Calculated properties

* TiAl3 (space group I4/mmm), dissolved Pd, rich limits set by the pure elements or spontaneous vacancies, ignoring other compounds: DFT-r2SCAN (remark: this method missed its lab check; this route is in doubt) equilibrium E_a for Al-vacancy-assisted diffusion from the ground-state site, Ti-rich 3.04 eV, Al-rich equilibrium activation enthalpy of diffusion via V_Al, with its most stable site as the zero of energy 4.79 eV
* cubic scandium trialuminide (space group #221), W impurity, element-rich limits at μ_i = μ_i(pure element) or where a vacancy formation energy reaches zero, other compounds neglected: DFT-r2SCAN (remark: this method missed its lab check) Al-rich equilibrium activation enthalpy of diffusion via V_Al, with its most stable site as the zero of energy 4.66 eV, equilibrium E_a for Al-vacancy-assisted diffusion from the ground-state site, Sc-rich 3.05 eV